{"formula": "Ni4 P2 Ti1", "sg": "P4_2/mnm", "xc": "DFT (r2SCAN)", "shear modulus [GPa]": 78, "Young's modulus [GPa]": 208}
{"formula": "In1 La1 O1", "sg": "P4/nmm", "xc": "DFT (r2SCAN)", "shear modulus [GPa]": 18, "Young's modulus [GPa]": 48}
{"formula": "In4 Pt1 Y1", "sg": "Cmcm", "xc": "DFT (r2SCAN)", "shear modulus [GPa]": 32, "Young's modulus [GPa]": 86}
{"formula": "Hf2 Pd1", "sg": "I4/mmm", "xc": "r2SCAN+rVV10", "shear modulus [GPa]": 60, "Young's modulus [GPa]": 159}
{"formula": "F1 Na1 O4 S1 Zn1", "sg": "C2/c", "xc": "DFT (r2SCAN)", "shear modulus [GPa]": 30, "Young's modulus [GPa]": 80}
{"formula": "Hf2 Te1", "sg": "P6_3/mmc", "xc": "DFT (r2SCAN)", "shear modulus [GPa]": 66, "Young's modulus [GPa]": 165}
{"formula": "Sc2MgO", "sg": "P63/mmc", "xc": "DFT (r2SCAN)", "shear modulus [GPa]": 45, "Young's modulus [GPa]": 114}
{"formula": "Au7 Si4 Y3", "sg": "Immm", "xc": "DFT (r2SCAN)", "shear modulus [GPa]": 52, "Young's modulus [GPa]": 137}
{"formula": "Cu3 Si1", "sg": "P6_3/mmc", "xc": "DFT (r2SCAN)", "shear modulus [GPa]": 64, "Young's modulus [GPa]": 169}
{"formula": "Th6NiC4", "sg": "Cmcm", "xc": "DFT (r2SCAN)", "shear modulus [GPa]": 50, "Young's modulus [GPa]": 129}
{"formula": "rock-salt TiN", "sg": "Fm-3m", "xc": "DFT (r2SCAN)", "shear modulus [GPa]": 203, "Young's modulus [GPa]": 495, "experimental value": "shear modulus 192 GPa (cubic), Young's modulus 440 GPa"}
{"formula": "Sr3WO6", "sg": "P21/c", "xc": "DFT (r2SCAN)", "shear modulus [GPa]": 54, "Young's modulus [GPa]": 141}
{"formula": "O4 V1 Zr1", "sg": "P2/c", "xc": "r2SCAN+U", "shear modulus [GPa]": 100, "Young's modulus [GPa]": 262}
{"formula": "As3 Ga5 Se3", "sg": "Pmm2", "xc": "r2SCAN+rVV10", "shear modulus [GPa]": 32, "Young's modulus [GPa]": 79}
{"formula": "Be1 Hf1 Te1", "sg": "Cmcm", "xc": "DFT (r2SCAN)", "shear modulus [GPa]": 30, "Young's modulus [GPa]": 72}
{"formula": "Pb2GeO4", "sg": "P42/mbc", "xc": "DFT (r2SCAN)", "shear modulus [GPa]": 20, "Young's modulus [GPa]": 55}
{"formula": "Au2 Mg1 O4", "sg": "I4_1/amd", "xc": "r2SCAN+U", "shear modulus [GPa]": 28, "Young's modulus [GPa]": 75}
{"formula": "Fe1 Sn3", "sg": "Cmce", "xc": "DFT (r2SCAN)", "shear modulus [GPa]": 34, "Young's modulus [GPa]": 86}
{"formula": "PbFCl-type ZrOS", "xc": "DFT (r2SCAN)", "shear modulus [GPa]": 93, "Young's modulus [GPa]": 238}
{"formula": "Ni2 Sb1 Tb5", "sg": "I4/mcm", "xc": "r2SCAN+rVV10", "shear modulus [GPa]": 25, "Young's modulus [GPa]": 67}
{"formula": "Hf2GaSi", "sg": "P21/m", "xc": "DFT (r2SCAN)", "shear modulus [GPa]": 91, "Young's modulus [GPa]": 225}
{"formula": "Ge2 Mn1 O6 Sr1", "sg": "C2/c", "xc": "r2SCAN+U", "shear modulus [GPa]": 49, "Young's modulus [GPa]": 126}
{"formula": "Pt2S3", "sg": "R-3m", "xc": "r2SCAN+rVV10", "shear modulus [GPa]": 39, "Young's modulus [GPa]": 95}
{"formula": "Ba4 Mo3 O10", "sg": "I4/mmm", "xc": "r2SCAN+U", "shear modulus [GPa]": 58, "Young's modulus [GPa]": 152}
{"formula": "BaLaF5", "sg": "C2/c", "xc": "DFT (r2SCAN)", "shear modulus [GPa]": 17, "Young's modulus [GPa]": 47}
{"formula": "Co4 Fe1 Mn3", "sg": "P4/mmm", "xc": "DFT (r2SCAN)", "shear modulus [GPa]": 117, "Young's modulus [GPa]": 295}
{"formula": "B20 PtAl", "xc": "DFT (r2SCAN)", "shear modulus [GPa]": 84, "Young's modulus [GPa]": 220}
{"formula": "Zn3(AsO4)2", "sg": "P21/c", "xc": "r2SCAN+rVV10", "shear modulus [GPa]": 36, "Young's modulus [GPa]": 96}
{"formula": "Ca2TaMoO6", "sg": "P21/c", "xc": "r2SCAN+U", "shear modulus [GPa]": 89, "Young's modulus [GPa]": 228}
{"formula": "Bi2 Mg1 O6 Sn1", "sg": "P2_1/c", "xc": "DFT (r2SCAN)", "shear modulus [GPa]": 69, "Young's modulus [GPa]": 179}
{"formula": "Ga1 O6 Sc3", "sg": "Ia-3", "xc": "r2SCAN+U", "shear modulus [GPa]": 82.5, "Young's modulus [GPa]": 216}
{"formula": "RbInW2O8", "sg": "P-3m1", "xc": "DFT (r2SCAN)", "shear modulus [GPa]": 18, "Young's modulus [GPa]": 46}